DFT results

[HSE06 hybrid DFT] V_O near the interface of orthorhombic Hf0.5Zr0.5O2 with its (100) face on amorphous Al2O3, z = 1.9 Å into a-Al2O3 (z = 0 at interface 2), bonding neighbors: 3 Al (remark: one site in one model; this method missed its lab check): isotropic Al-27 hyperfine coupling constant of the atom with the largest spin density, charge state +1 = 635.1 MHz
[HSE06 hybrid DFT] an O vacancy near the interface of amorphous Al2O3 on ZnO(11-20), 5.3 Å into the amorphous Al2O3 from interface 1, at a site bonded to 3 Al (remark: one site in one model; this method missed its lab check): isotropic Al-27 hyperfine coupling constant of the atom with the largest spin density, charge state +1 = 530.9 MHz
[HSE06+D3(BJ)] near-interface V_O, amorphous Al2O3 on 1L MoS2, z = 5.3 Å into a-Al2O3 (z = 0 at interface 2), bonding neighbors: 3 Al (remark: one site in one model; this method missed its lab check): isotropic Al-27 hyperfine coupling constant of the atom with the largest spin density, charge state +1 = 184.6 MHz